chalcopyrite ZnGeAs$_{2}$ (I$\bar{4}$2d), +2.4% [100] uniaxial strain
functional: HSE06 hybrid DFT
theoretical minimum vertical band gap: 0.907 eV
energy relative to the unstrained structure: 3.179 meV/atom
uniaxial stress (tension positive): 1.946 GPa
measured: unstrained ZnGeAs2 (chalcopyrite, I-42d): band gap 1.15 eV (at Γ)

MgZn$_{5}$S$_{6}$ (C222)
functional: HSE06 hybrid DFT
theoretical minimum vertical band gap: 3.538 eV
harmonic average of the effective mass of holes over crystal directions: 0.440 m₀
50th-percentile optical transition energy: 7.605 eV

PbHg$_{2}$ZnSe$_{4}$ (R3m), using the PbHg$_{2}$ZnS$_{4}$ cell parameters
functional: HSE06 hybrid DFT
theoretical minimum vertical band gap: 1.331 eV

CsNaOsO$_{4}$ (I$\bar{4}$)
functional: B1WC
theoretical minimum vertical band gap: 2.421 eV

SeBr$_{3}$ (Cm), under 2 GPa
functional: sX-LDA
theoretical minimum vertical band gap: 2.015 eV

C10H10Br4N2Zn (P21/c), on the lattice of C10H10Cl4N2Zn
functional: HSE06+D3(BJ)
theoretical minimum vertical band gap: 2.909 eV

Cd$_{2}$Pb$_{3}$SnS$_{6}$ (P3m1)
functional: HSE06 hybrid DFT
theoretical minimum vertical band gap: 0.854 eV

C$_{18}$H$_{12}$N$_{4}$ (P$\bar{1}$), under biaxial strain of +3% in the (001) plane, other dimensions fixed
functional: DD-r²SCANH
theoretical minimum vertical band gap: 3.441 eV

Al$_{6}$MoO$_{12}$ (R$\bar{3}$)
functional: HSE06 hybrid DFT
theoretical minimum vertical band gap: 3.991 eV
Voigt–Reuss–Hill shear modulus: 124.0 GPa
Hill Young's modulus E$_{H}$: 317.7 GPa
elastic stiffness c11: 405.9 GPa
elastic stiffness c12: 141.0 GPa
elastic stiffness c13: 177.6 GPa

C$_{6}$H$_{2}$Cl$_{2}$O$_{4}$ (P2$_{1}$/c), under biaxial strain of +2% in the (001) plane, other dimensions fixed
functional: DFT-LDA
theoretical minimum vertical band gap: 1.048 eV

HfSn$_{2}$S$_{4}$Se$_{2}$ (P$\bar{3}$m1)
functional: HSEsol
theoretical minimum vertical band gap: 1.941 eV
50th-percentile optical transition energy: 5.712 eV

K2S3 (Cmc21), +1.6% uniaxial strain along [100]
functional: GW (G0W0@r²SCAN)
theoretical minimum vertical band gap: 3.272 eV

BeCaO$_{2}$ (I$\bar{4}$2d)
functional: DD-PBE0
theoretical minimum vertical band gap: 7.623 eV
50th-percentile optical transition energy: 12.68 eV

half-Heusler TiNiGe, +1.6% [111] uniaxial strain
functional: HSE06 hybrid DFT
theoretical minimum vertical band gap: 1.748 eV
harmonic average of the effective mass of holes over crystal directions: 0.717 m₀
energy relative to the unstrained structure: 3.021 meV/atom
uniaxial stress (tension positive): 4.097 GPa

BaMgSn$_{2}$O$_{6}$ (R3)
functional: DD-RSH-CAM
theoretical minimum vertical band gap: 5.042 eV

Y2Si2O7 (Fd-3m), +1% uniaxial strain along [110]
functional: BLYP
theoretical minimum vertical band gap: 5.022 eV